DFT results

Formula; Space group; Theory; AFQMC correction to the cohesive energy [eV per atom]
LiBe2AlO4; R-3m; AFQMC on cohesion (against r2SCAN); -0.05
BeCN2; Pbcm; AFQMC on cohesion (against r2SCAN); -0.10